| formula | space group | case | theory | remark | work function [eV] |
|---|---|---|---|---|---|
| AmCl3 (0001) | P6_3/m | thickness t = 6.2 Å | LDA+U | doubtful | 6.72 |
| Ag8In2Sn | C2/m | (100) surface, 14.3 Å film | r2SCAN+D3(BJ) | - | 4.24 |
| Sc4AsS3 (100) | I4/mmm | thickness t = 13.1 Å | r2SCAN+D3(BJ)-ATM | - | 3.00 |
| NiAgAl3 | R3m | (11-20) surface, 4.2 Å film | DFT-r2SCAN | - | 4.43 |
| Ca3Mg4Y2 (10-10) | P-3m1 | thickness t = 9.5 Å | HISS | - | 2.91 |
| Y3Ag2Al (110) | P4/mmm | thickness t = 10.1 Å | DFT-PBEsol | - | 3.45 |
| TiMo8 (010) | C2/m | thickness t = 8.8 Å | N12 | - | 4.19 |
| Nb6MoCr (100) | I4/mmm | thickness t = 6.8 Å | DFT-HSE06 | doubtful: the cells may be in different spin or electronic states, so their differences needn't come from the stated change | 4.54 |
| MnSb2 (111) | Pa-3 | thickness t = 7.5 Å | DFT-HSE06 | - | 4.65 |
| TiIn | - | slab cut parallel to the (001) plane, t_film ≈ 10 Å, surface ∥ parent {10-10}_hex, Cd replacing the outermost In | DFT-PBEsol | - | 4.30 |
| HfNbCSn (11-20) | P6_3mc | thickness t = 8.1 Å | DFT (LDA) | - | 3.71 |
| MnFe3Co | Cm | (010) surface, 7.9 Å film | DFT-r2SCAN | doubtful | 4.64 |